When Ca3La6BC2Ga3 (C2/m) is calculated with MACE-MPA-0 (machine-learned potential) (remark: without LO-TO splitting), the highest zone-center phonon frequency is 371 cm-1.